First-principles data

transition-state theory on r2SCAN+rVV10 run on amorphous HfO2 with 6.7 OH/nm², reaction C4H11O3Si* + H* → Si(nBu)(OH)3 at a full inhibitor layer of butyltrihydroxysilane (bound by Si(nBu)(OH)3 + OH* → SiC4H11O3* + H2O; 4.2 per nm²), lateral cell area: 1.19 nm² (remark: this method missed its lab check on layers' densities and losses; one patch of a glass that a learned potential made; the loss may only thin the layer; the reference surface relaxed to a lower form) finished: log10 of the net rate per site in s⁻¹, ignoring competing reactions (150 °C) = -7.6, log10 of the net rate per site in s⁻¹, ignoring competing reactions (250 °C) = -2.0, log10 of the net rate per site in s⁻¹, ignoring competing reactions (350 °C) = 1.7, log10 of the net rate per site in s⁻¹, ignoring competing reactions (450 °C) = 4.4
transition-state theory on r2SCAN+rVV10 run on bare Cu(111), reaction Al(iBu)3 → Al(iBu)2* + iBu* (Al(iBu)3 = triisobutylaluminium) at a full inhibitor layer of aniline (bound by aniline → C6H6N* + ½ H2; 5.4 per nm²), less one molecule per cell,, 1.48 nm² cell, gas at 10 Pa (remark: not checked against measurements; a surface atom is drawn up, over an unknown barrier; from a constrained structure, not a true saddle; the final products' energy is unknown; with estimated vibrations) finished: log10 of the net rate per site in s⁻¹, ignoring competing reactions (150 °C) = -24.6, log10 of the net rate per site in s⁻¹, ignoring competing reactions (250 °C) = -20.3, log10 of the net rate per site in s⁻¹, ignoring competing reactions (350 °C) = -17.4
transition-state theory on rev-vdW-DF2//r2SCAN+rVV10 run on bare TiN(100), reaction ZrCp(NMe2)3 → Zr(C5H5)(NMe2)2* + NMe2* (ZrCp(NMe2)3 = (cyclopentadienyl)tris(dimethylamido)zirconium), 1.16 nm² cell, gas at 10 Pa (remark: this method missed its lab check on sticking probabilities; a higher saddle may lie on the way; a structure isn't fully relaxed; crowded by its periodic images; the product can fall back, so it assumes a further step that takes 1 s) finished: log10 of the net rate per site in s⁻¹, ignoring competing reactions (150 °C) = 2.9, log10 of the net rate per site in s⁻¹, ignoring competing reactions (250 °C) = 3.0, log10 of the net rate per site in s⁻¹, ignoring competing reactions (350 °C) = 0.4, log10 of the net rate per site in s⁻¹, ignoring competing reactions (450 °C) = -2.1
transition-state theory on optB88-vdW//r2SCAN+rVV10 run on Ru (0001), bare, reaction [C4H9S]* + Al(iBu)3 → iBu* + [C4H9S]Al(iBu)2 (Al(iBu)3 = triisobutylaluminium) at a full inhibitor layer of butanethiol (bound by BuSH → C4H9S* + ½ H2; 5.7 per nm²), less one molecule per cell,, 1.57 nm² supercell, gas pressure 10 Pa (remark: not checked against measurements; a higher saddle may lie on the way; an inhibitor lifts off the surface, over an unknown barrier; an unconfirmed saddle; the separated products may be too high; with estimated vibrations) finished: log10 of the net rate per site in s⁻¹, ignoring competing reactions (150 °C) = -14.1, log10 of the net rate per site in s⁻¹, ignoring competing reactions (250 °C) = -11.3, log10 of the net rate per site in s⁻¹, ignoring competing reactions (350 °C) = -9.7
transition-state theory on rev-vdW-DF2//r2SCAN+rVV10 run on amorphous SiO2 with 4.1 OH/nm², reaction Ru(PhEt)(Et-chd) → Ru(PhEt)* + Et-chd (Ru(PhEt)(Et-chd) = (1-ethyl-1,4-cyclohexadiene)(ethylbenzene)ruthenium) at a full inhibitor layer of (dimethylamino)trimethylsilane (bound by SiMe3(NMe2) + H* → SiC3H9* + C2H7N; 2.8 per nm²), less one molecule per cell,, 1.45 nm² supercell, gas pressure 10 Pa (remark: not checked against measurements; a spectator ligand has slipped on or left its metal; from a constrained structure, not a true saddle; one patch of a glass that a learned potential made; the constraint may raise the top; the slab has a lower form; the true top may be higher; with estimated vibrations) finished: log10 of the net rate per site in s⁻¹, ignoring competing reactions (150 °C) = -28.3, log10 of the net rate per site in s⁻¹, ignoring competing reactions (250 °C) = -23.3, log10 of the net rate per site in s⁻¹, ignoring competing reactions (350 °C) = -19.9
transition-state theory on r2SCAN+rVV10 run on W (110), bare, reaction WF6 → WF5* + F* at a full inhibitor layer of bis(dimethylamino)dimethylsilane (bound by SiMe2(NMe2)2 → SiC4H12N* + C2H6N*; 1.3 per nm²), 1.48 nm² supercell, gas pressure 10 Pa (remark: not checked against measurements; from a constrained structure, not a true saddle; other bonds change too; the inhibitors move aside, over an unknown barrier; the top may be a constrained point on the way into the layer; with estimated vibrations) finished: log10 of the net rate per site in s⁻¹, ignoring competing reactions (250 °C) = -3.7, log10 of the net rate per site in s⁻¹, ignoring competing reactions (400 °C) = -2.8, log10 of the net rate per site in s⁻¹, ignoring competing reactions (550 °C) = -2.1
transition-state theory on HSE06-D3(BJ)//r2SCAN+rVV10 run on amorphous Si3N4 with 4.3 NH2 and 4.3 NH per nm², reaction N-[C6H12BO2]* + Ru(EtCp)2 → N-Ru(EtCp)* + [C6H12BO2]EtCp (Ru(EtCp)2 = bis(ethylcyclopentadienyl)ruthenium) at a full inhibitor layer of pinacolborane (bound by HBpin + H* → BC6H12O2* + H2; 1.7 per nm²), less one molecule per cell,, 1.16 nm² cell, gas at 10 Pa (remark: not checked against measurements; from a constrained structure, not a true saddle; its edge-sharing tetrahedra may be unusually reactive; one patch of a glass that a learned potential made; the final products' energy is unknown; the slab has a lower form; with estimated vibrations) finished: log10 of the net rate per site in s⁻¹, ignoring competing reactions (150 °C) = -64.3, log10 of the net rate per site in s⁻¹, ignoring competing reactions (250 °C) = -52.2, log10 of the net rate per site in s⁻¹, ignoring competing reactions (350 °C) = -44.0